According to r2SCAN+rVV10 with HSE06 band edges, an InNbO4(110)/Gd2O3(110) heterostructure (remark: 4f levels left out) has a valence-band edge of InNbO4 above that of Gd2O3 of -0.45 eV and a conduction-band edge of InNbO4 above that of Gd2O3 of -0.98 eV.

According to r2SCAN+rVV10 with dielectric-dependent hybrid r2SCAN band edges, P-4m2 InGaAs2(001) [zincblende (100)] on F-43m InP(100), fit 2 (remark: not checked against measurements) has a valence-band edge of InGaAs2 above that of InP of 0.50 eV and a conduction-band edge of InGaAs2 above that of InP of -0.45 eV.

According to r2SCAN+rVV10 with HSE06 band edges, F-43m AlAs(100) on P-3m1 MgBe2N2(10-11) has a valence-band edge of AlAs above that of MgBe2N2 of 1.07 eV and a conduction-band edge of AlAs above that of MgBe2N2 of -2.38 eV.

According to r2SCAN+rVV10 with HSE06 band edges, an AlN(10-10)/AlTaO4(010) heterostructure has a valence-band edge of AlN above that of AlTaO4 of 1.88 eV and a conduction-band edge of AlN above that of AlTaO4 of 2.54 eV.

According to r2SCAN+rVV10 with HSE06 band edges, an InOF(100)/Ga2Te5(101) heterostructure has a valence-band edge of InOF above that of Ga2Te5 of -2.60 eV and a conduction-band edge of InOF above that of Ga2Te5 of -0.95 eV.

At the r2SCAN+rVV10 with HSE06 band edges level, a SiC(110) (F-43m)/Ca2Ga2O5(010) heterostructure shows a valence-band edge of SiC above that of Ca2Ga2O5 of 1.79 eV and a conduction-band edge of SiC above that of Ca2Ga2O5 of 0.01 eV.

According to r2SCAN+rVV10 with HSE06 band edges, I4/mmm Ca4P2O(101) on Pnma SrZrO3(010) has a valence-band edge of Ca4P2O above that of SrZrO3 of 3.55 eV and a conduction-band edge of Ca4P2O above that of SrZrO3 of 0.28 eV.

At the r2SCAN+rVV10 level, an AgAlTe2(101)/AgInSe2(101) heterostructure, coincidence cell 2 (remark: not checked against measurements) shows a valence-band edge of AgAlTe2 above that of AgInSe2 of 0.36 eV and a conduction-band edge of AgAlTe2 above that of AgInSe2 of 1.59 eV.

According to r2SCAN+rVV10 with HSE06 band edges, a MgTe2O5(010)/SrGeO3(11-1) heterostructure has a valence-band edge of MgTe2O5 above that of SrGeO3 of 1.47 eV and a conduction-band edge of MgTe2O5 above that of SrGeO3 of -0.53 eV.

According to r2SCAN+rVV10 with HSE06 band edges, a ZnSe(111)A/Bi2Se3(0001) heterostructure has a valence-band edge of ZnSe above that of Bi2Se3 of 0.67 eV.

At the r2SCAN+rVV10 with HSE06 band edges level, P-4m2 Ga2AsP(112) [zincblende (110)] on R3m MoS2(0001) shows a valence-band edge of Ga2AsP above that of MoS2 of 0.23 eV and a conduction-band edge of Ga2AsP above that of MoS2 of 0.58 eV.

At the r2SCAN+rVV10 with dielectric-dependent hybrid r2SCAN band edges level, a CdSiAs2(110)/GaAs(110) heterostructure (remark: not checked against measurements) shows a valence-band edge of CdSiAs2 above that of GaAs of -0.18 eV and a conduction-band edge of CdSiAs2 above that of GaAs of 0.02 eV.